formula	space group	system	method	remark	result
bare TiSi$_2$(001) in the C54 phase	-	bis(cyclopentadienyl)dimethylhafnium adsorbed, 1.57 nm² surface unit cell	transition-state theory on optB88-vdW//r2SCAN+rVV10	not checked against measurements; a lower, reacted state exists; the slab has a lower form	activation energy for molecular desorption from the Arrhenius equation at 250 °C 1.35 eV; log10(k$_{des}$/s⁻¹) for molecular desorption at 150 °C 1.7; log10(k$_{des}$/s⁻¹) for molecular desorption at 250 °C 4.8; log10(k$_{des}$/s⁻¹) for molecular desorption at 350 °C 6.9; log10(k$_{des}$/s⁻¹) for molecular desorption at 450 °C 8.4
O$_2$* dissociation to 2 O* on Cp/Rh(111) at 1.9 Cp/nm²	-	1.57 nm² surface supercell	harmonic transition-state theory on r2SCAN+rVV10//rev-vdW-DF2	the same calculation in rev-vdW-DF2 missed its lab check on clean surfaces' barriers; any barrier to entering the layer is left out; the slab's lower magnetic state isn't used	log10 of the reactive uptake coefficient at 300 °C, excluding site blocking by the layer 0.0
the 180° domain wall on (110) in polar orthorhombic (Pca21) Hf0.75Zr0.25O2	-	a twin that exchanges a and b, by the operation (b,a,-c), cations ordered with one Zr in each 12-atom cell	HSE06 on r2SCAN+rVV10 geometries	not checked against measurements	calculated band gap (of a single domain, on the supercell's k-mesh) 5.83 eV; calculated band gap (with the walls, on the supercell's k-mesh) 5.60 eV; VBM position relative to the single-domain VBM 0.18 eV; E$_c$ − E$_c$(single domain) -0.05 eV
HCl-mediated Ge–Te bond scission in the GeTe model cluster GeH$_2$(OH)-TeGeH$_3$ in water	-	explicit solvation by 3 extra waters, 1 molar etchant in preassociated form, direct channel, not via an adduct	ωB97M-V/C-PCM//B3LYP-D4	this method missed its lab check	ΔG‡ at 25 °C (maximum rise in G from the reactants or any prior minimum) 64.5 kJ/mol; log10 of the Eyring rate constant per bond (s⁻¹) at 25 °C and 1 M preassociated etchant 1.5
first activated complex in the rupture of the Si–N linkage of Si(NHSiH$_3$)$_2$(OH)-NHSiH$_3$ (cluster representing silicon nitride) by H2O with the participation of NH$_3$ in the aqueous phase	-	3 further explicit waters, etchant at 1 mol/L, associative path; at this point: Si-O forms	B3LYP-D4/C-PCM	-	length of the Si–N bond to the leaving group 1.726 angstrom; imag. freq. (abs. value) 93 cm-1; length of the partially formed Si-O bond 2.359 angstrom; entering group–reaction centre–leaving group angle 83 deg
a regular Ga-O bond near the interface of amorphous Al2O3 on amorphous InGaZnO4	-	2.3 Å into the amorphous InGaZnO4 from interface 1, total charge 0, reaction: among the atoms of Ga-O + H2, a step that breaks Ga-O, In-O, In-O, In-O, Zn-O, Zn-O, Zn-O, O-Al and H-H and forms In-O, In-O, Zn-O, Zn-H, Zn-O, O-H and O-Al	r2SCAN	one path at one site in one model; may include a change elsewhere in the stack; not checked against measurements	ΔE$_{IS}$ vs. neutral site + H$_2$(g) 0.48 eV; energy of the reaction-path end point relative to the neutral site and H$_2$ at infinite separation 1.16 eV
gas-phase ion-pair dissociation e⁻ + CFI$_3$ → CFI$_2$⁺ + I⁻ + e⁻	-	-	r2SCAN-D4//ωB97X-D3(BJ)	not checked against measurements	0 K thermochemical threshold energy 6.30 eV
reaction Ir(acac)3* → Ir(CH3C(O)CC(CH3)O)(acac)2* + H* on Ir(111) precovered with 15.5 Si per nm²	-	1.61 nm² cell, acac: acetylacetonate	r2SCAN+rVV10//rev-vdW-DF2	the same calculation in rev-vdW-DF2 missed its lab check on clean surfaces' barriers	activation barrier relative to the adsorbed reactant 0.08 eV; transition-state energy relative to the gas-phase reactant -0.71 eV
atomic Mo adsorbed on Mo(111)	-	-	optB88-vdW//rev-vdW-DF2	the same calculation in rev-vdW-DF2 missed its lab check	formation energy with solid elemental Mo as reference 0.19 eV
4H-SiC	P63mc	C on Si's site next to interstitial H, on the quasi-cubic site of Si, net spin 1 μB at charge 0 and 0 μB at charge -1	HISS + one-dimensional multiphonon theory with HSE06 coupling	such values missed their lab check badly, and real capture can be far faster	direct multiphonon-emission cross section for conduction-band electron capture at 300 K, q = 0 2.5e-14 cm²
GaN(0001), with three F for every four top Ga atoms	-	reaction GaCl* + F* + HCl(g) → GaCl2* + HF(g) at a top Ga atom (originally bonded to 3 N and 3 F), surface unit cell of 1.40 nm²	RPBE//r2SCAN+rVV10	not checked against measurements; the polar slab has an unscreened field	ΔE of ligand uptake -0.19 eV
added indium atom in amorphous SiO$_2$ with OH/Si = 1/6	-	charge state +1, E$_F$ at midgap, averaged over the lowest-energy site of each cell	r2SCAN	not checked against measurements; the glass is a bond-switching model	incorporation energy with respect to bulk In 0.09 eV; solution energy relative to a free In atom -2.31 eV
the gas-phase dissociative ionization e⁻ + SiMe2(NC4H8) → SiMe2⁺ + NC4H8 + 2 e⁻	-	ligand: pyrrolidino	PBE0-D3(BJ)//ωB97X-D3(BJ)	not checked against measurements	0 K thermochemical threshold energy 10.50 eV
the gas-phase protolysis SnCl4 + HCOOH → Sn(HCOO)Cl3 + HCl	-	-	ωB97X-D3(BJ)	-	ΔS$_{rxn}$ at 298 K and 1 bar -10.6 J/(mol K); ΔZPVE from reactants to products -10.9 kJ/mol
B at the coincidence interface of Ru(0001) with bcc Ta(110)	-	1 solute per 0.76 nm², 6:5 surface unit cell match, twist angle 19.5°, Ta strain 0.2% and -1.8%	RPBE	the same calculation in r2SCAN missed its lab check; an idealized interface, with no sites tried inside the Ta; the conductor would break within itself first	ΔW$_{sep}$ per solute atom (Rice-Wang), solute on the Ta fracture surface, negative for embrittlement 0.04 eV
Be-doped polar orthorhombic Hf$_{0.5}$Zr$_{0.5}$O$_2$ (Pca2₁) with Be on 9.38% of cation sites and charge-compensating vacancies on 4.69% of O sites	-	fully relaxed, one Zr$_{15}$Hf$_{14}$Be$_3$O$_{61}$ special quasirandom structure (SQS), single-domain, x_1 along the long axis and x_3 along P, with P referenced to fluorite	r2SCAN	not checked against measurements	stiffness coefficient C11 322 GPa; stiffness coefficient C22 331 GPa; stiffness coefficient C33 343 GPa; stiffness coefficient C23 116 GPa; stiffness coefficient C13 111 GPa; stiffness coefficient C12 129 GPa
C	Fd-3m	Hf on C's site	G₀W₀@r2SCAN + r2SCAN relaxation energies	not converged with the cell's size; spin-orbit coupling matters here, and is left out; less sure for a partly filled d or f shell; the host's gap may be too narrow; not checked against measurements	(1-/0) charge transition level above the VBM 5.35 eV
the gas-phase ion-pair formation e⁻ + CoCp(CO)(NH3) → CoCp(CO)⁻ + NH3⁺ + e⁻	-	-	r2SCAN-D4//ωB97X-D3(BJ)	not checked against measurements; a ground state's spin is unsure	0 K thermochemical threshold energy 9.40 eV
amorphous InGaZnO$_4$	-	Zn atom (bonded to 4 O; 3.03 Å from the defect) at an O vacancy holding two H (charge +2; as one H on metal and a hydroxyl; the missing O was bonded to 3 In and 1 Zn; nearest metals In at 2.0 Å, In at 2.3 Å, In at 2.4 Å, Zn at 2.4 Å and Zn at 3.0 Å)	r2SCAN	such values missed their lab check; a learned potential made the glass	⁶⁷Zn quadrupole coupling C_Q (eQV_zz/h) -15.1 MHz; asymmetry parameter η of the electric field gradient tensor 0.67
Li/Ti co-doped zinc-blende AlN (4.17% Li and 8.33% Ti, as fractions of cation sites)	-	fully relaxed Al$_{42}$Ti$_4$Li$_2$N$_{48}$ supercell, one special quasi-random structure	LDA	the same calculation in HSE06 missed its lab check	calculated band gap (counting any defect levels) 1.10 eV
gaseous GeMe2(tBu)	-	name: (tert-butyl)dimethylgermanium	binary-encounter-Bethe (BEB) theory on Hartree-Fock orbitals with an ωB97M-V threshold	not checked against measurements	electron-impact TICS at 50 eV 19.4 Å²; electron-impact TICS at 70 eV 20.3 Å²; electron-impact TICS at 100 eV 19.5 Å²; electron-impact TICS at 200 eV 15.2 Å²; electron-impact TICS at 500 eV 8.72 Å²; electron-impact TICS at 1000 eV 5.25 Å²
reaction Ru(Me-amd)2(CO)2* + O* → Ru(CH3NC(CH2)NCH3)(Me-amd)(CO)2* + OH* on Ru(10-11)	-	Me-amd: N,N'-dimethylacetamidinate	RPBE//rev-vdW-DF2	this method puts whole depositions too far uphill	Δ$_r$E for separately adsorbed species 0.50 eV
reaction MoF$_5$(NH$_2$)⁺(g) → MoF$_5$⁺(g) + NH$_2$(g)	-	-	ωB97M-V//ωB97X-D3(BJ)	not checked against measurements	reaction energy for dissociation at 0 K 1.94 eV
α-Al$_2$O$_3$	No. 167	chlorine atom occupying an oxygen lattice site, charge +1, atom: Al with 5 O at 1.77 to 2.05 Å and 1 Cl at 2.26 Å, 2.3 Å from the defect	r2SCAN ΔSCF	such values missed their lab check, which had only other elements	change in aluminum 2p binding energy from its perfect-crystal value 0.66 eV; initial-state term of ΔE$_B$(Al 2p) (defective minus perfect crystal) 0.73 eV; core-hole screening component of the aluminum 2p XPS chemical shift vs. the defect-free crystal -0.07 eV